| Formula | Symmetry | System | Theory | Remark | Computed largest E<sub>g</sub> near the Fermi energy [eV] | Computed electronic gap between occupied and empty levels [eV] |
|---|---|---|---|---|---|---|
| 6H-perovskite Ba<sub>3</sub>LaRu<sub>2</sub>O<sub>9</sub> | - | Cl replacing O (6-fold site), 1 out of 18 | PBEsol0 | doubtful | 1.247 | 1.247 |
| Mg<sub>2</sub>Zn<sub>4</sub>S<sub>5</sub>Te | P3 | Ca replacing Mg (4-fold site), 1 out of 6 | vdW-DF-cx | - | 2.407 | 2.407 |